| crystal | space group | functional | compression modulus [GPa] |
|---|---|---|---|
| La2GaTe | Cmcm | r2SCAN+rVV10 | 57 |
| ScHf2Co3 | P4/mmm, No. 123 | DFT-r2SCAN | 136 |